DFT results

Zn7MgSe8 [F-43m], niobium dopant on a zinc site, ordered alloy, Wyckoff position 4b, coordinated by 4 Se at an average distance of 2.47 Å by DD-RSH-CAM => nearest-neighbour distance dNN of Nb (neighbour: Se), charge 0 2.58 angstrom, Nb dopant offset from the lattice site at q = 0 0.21 angstrom
MgZn3Se4 [P-43m], Nb on Mg's site, an ordered alloy by HSE06 => nearest-neighbour distance dNN of Nb (neighbour: Se), charge +3 2.42 angstrom, Nb dopant offset from the lattice site at q = +3 0.02 angstrom, nearest-neighbour distance dNN of Nb (neighbour: Se), charge +2 2.48 angstrom, Nb dopant offset from the lattice site at q = +2 0.01 angstrom, nearest-neighbour distance dNN of Nb (neighbour: Se), charge +1 2.53 angstrom, Nb dopant offset from the lattice site at q = +1 0.00 angstrom